Task: estimate the PBEsol on r²SCAN+rVV10 geometries result for a T-phase (P42/nmc) HfO₂ (101) film with 6 layers of metal ions and vacuum on both sides (indexed on a 3.6 × 3.6 × 5.2 Å cell, bare, doped with 1 Ta for Hf and 1 N for O per 45 Å² cell, dopants in the second cation layer) (remark: not checked against measurements; includes the doped film's leaving its phase).
Answer: solution energy (taking up monoclinic TaON and giving off monoclinic HfO2) -0.294 eV per Ta and change on doping in the vacuum-level step (face near the dopants minus far face) -2.35 eV